1. amorphous InGaZnO4, O atom (bonded to 4 In; 3.67 Å from the defect) at an O vacancy holding one H (charge -1; as H on metal; the missing O was bonded to 2 Ga and 1 Zn; nearest metals In at 2.0 Å, In at 2.1 Å, In at 2.4 Å, Ga at 2.8 Å and Ga at 3.5 Å): DFT-r2SCAN (remark: such values missed their lab check; a learned potential made the glass; it may ionize in a larger cell; metals trap two of the electrons, and in HSE06 such forms are almost never as stable as charge +1) quadrupole coupling C_Q of ¹⁷O -1.14 MHz, field-gradient asymmetry η 0.58